Calculated properties

PBEsol gives Ga$_{2}$B$_{2}$AsP$_{3}$ (space group Pm) a theoretical band gap of 0.3 eV.

PBEsol predicts that ZnSnBr$_{6}$ (space group R$\bar{3}$) has an elastic constant C13 of 19.91 GPa, an elastic constant C33 of 59.99 GPa, an elastic constant C44 of 16.88 GPa, a Poisson's ratio (Hill average) of 0.263, a longitudinal speed of sound in a polycrystal of 2.956 km/s and a transverse speed of sound in a polycrystal of 1.676 km/s.

PBEsol predicts that titanium(III) nitride (space group F$\bar{4}$3m) has a bulk modulus of 216 GPa. In the lab, TiN (rock-salt, Fm-3m) shows a bulk modulus of 318 GPa.

r2SCAN predicts that BaAl2PtSi (space group I4mm) (on the lattice of BaMg2PtSi) has a resistivity from phonons at 300 K (in the basal plane) of 30.23 μΩ cm, a resistivity from phonons at 300 K (along c) of 51.38 μΩ cm, an electron-phonon coupling constant λ of 0.631 and an electrons' mean free path at 300 K of 4.837 nm.

PET-OMat-S (machine-learned potential) gives NbAu$_{4}$ (space group I4/m) an elastic constant C44 of 47.02 GPa, a Poisson's ratio (Hill average) of 0.399, a longitudinal speed of sound in a polycrystal of 3.413 km/s, a transverse speed of sound in a polycrystal of 1.401 km/s and an elastic Debye temperature of 180.8 K.

r2SCAN predicts that Ta$_{2}$WN$_{3}$ (space group R32) has a formation energy of -1.0 eV per atom.

LDA predicts that Ni$_{3}$Cu (space group P4/mmm) has a formation energy of 0.0 eV per atom.

PET-OMAD-S (machine-learned potential) gives Sc2CSe (space group P63/mmc) (remark: without LO-TO splitting) a highest zone-center phonon of 548 cm⁻¹.

rev-vdW-DF2 predicts that NbAuAl$_{2}$ (space group P4/mmm) (keeping the NbRhAl$_{2}$ lattice) has a density of states within about 0.2 eV of the Fermi level of 0.368 states/eV per atom and a mean Fermi velocity of 5.717 10⁵ m/s.

LDA predicts that full-Heusler FeCo$_{2}$Ge has a volume of 11 Å³ per atom.

r2SCAN predicts that In2GaP3 (space group I-4m2) (-1.5% biaxial strain in the (001) plane) has a lowest optical phonon at the zone centre (negative if imaginary) of 66.44 cm⁻¹, a mean lattice thermal conductivity at 300 K of 43.22 W/(m K), a lattice thermal conductivity across the c axis at 300 K of 47.26 W/(m K) and a mean lattice thermal conductivity at 300 K with a single isotope of each element of 44.35 W/(m K).

BEEF-vdW gives V$_{3}$Al (space group P4/mmm) a formation energy of -0.2 eV per atom.